According to PBEsol, CuGaI4 (I-4, No. 82) (+2.25% (001) biaxial strain, out-of-plane dimension fixed) has a mean nearest-neighbour (NN) spacing of 2.578 Å, a shortest Cu–neighbor distance in the first coordination shell of 2.577 Å and a largest Cu–ligand distance in the first coordination shell of 2.577 Å.